HCOOH adsorbed on Ru(10-15) / detailed balance with unit sticking on optB88-vdW//rev-vdW-DF2 (remark: the same calculation in rev-vdW-DF2 missed its lab check on binding energies; some starts fell apart, so it may be short-lived) / log10 of the rate constant for desorption in s⁻¹ at 200 °C 3.9 / log10 of the rate constant for desorption in s⁻¹ at 300 °C 6.2 / log10 of the rate constant for desorption in s⁻¹ at 400 °C 7.7
Al(CH3)3 adsorbed on Mo(321) / detailed balance with unit sticking on rev-vdW-DF2 (remark: this method missed its lab check on binding energies; some starts fell apart, so it may be short-lived) / log10 of the rate constant for desorption in s⁻¹ at 200 °C -7.7 / log10 of the rate constant for desorption in s⁻¹ at 300 °C -3.2 / log10 of the rate constant for desorption in s⁻¹ at 400 °C -0.1
SiHF3 adsorbed at the (011) face of IrSi with Si termination (axis convention b < a < c) / detailed balance with unit sticking on rev-vdW-DF2 (remark: this method missed its lab check on binding energies) / log10 of the rate constant for desorption in s⁻¹ at 200 °C 13.0 / log10 of the rate constant for desorption in s⁻¹ at 300 °C 13.2 / log10 of the rate constant for desorption in s⁻¹ at 400 °C 13.4
WOI3 adsorbed on W(110) / detailed balance with unit sticking on r2SCAN+rVV10//rev-vdW-DF2 (remark: the same calculation in rev-vdW-DF2 missed its lab check on binding energies; some starts fell apart, so it may be short-lived) / log10 of the rate constant for desorption in s⁻¹ at 200 °C -52.4 / log10 of the rate constant for desorption in s⁻¹ at 300 °C -39.9 / log10 of the rate constant for desorption in s⁻¹ at 400 °C -31.2
atomic Cl adsorbed on Al/Ni-terminated NiAl(110) / detailed balance with unit sticking on rev-vdW-DF2 (remark: this method missed its lab check on binding energies) / log10 of the rate constant for desorption in s⁻¹ at 200 °C -20.9 / log10 of the rate constant for desorption in s⁻¹ at 300 °C -14.8 / log10 of the rate constant for desorption in s⁻¹ at 400 °C -10.5
SiCl4* on Si-terminated CoSi2(111) / detailed balance with unit sticking on rev-vdW-DF2 (remark: this method missed its lab check on binding energies) / log10 of the rate constant for desorption in s⁻¹ at 200 °C 12.0 / log10 of the rate constant for desorption in s⁻¹ at 300 °C 12.6 / log10 of the rate constant for desorption in s⁻¹ at 400 °C 12.9
RhI3 adsorbed on RhAl(110) exposing both Al and Rh atoms / detailed balance with unit sticking on r2SCAN+rVV10//rev-vdW-DF2 (remark: the same calculation in rev-vdW-DF2 missed its lab check on binding energies; some starts fell apart, so it may be short-lived) / log10 of the rate constant for desorption in s⁻¹ at 200 °C -52.7 / log10 of the rate constant for desorption in s⁻¹ at 300 °C -40.4 / log10 of the rate constant for desorption in s⁻¹ at 400 °C -31.8
Al(C2H5)3 adsorbed on Al/Co-terminated CoAl(110) / detailed balance with unit sticking on rev-vdW-DF2 (remark: this method missed its lab check on binding energies; some starts fell apart, so it may be short-lived) / log10 of the rate constant for desorption in s⁻¹ at 200 °C 1.0 / log10 of the rate constant for desorption in s⁻¹ at 300 °C 4.0 / log10 of the rate constant for desorption in s⁻¹ at 400 °C 6.1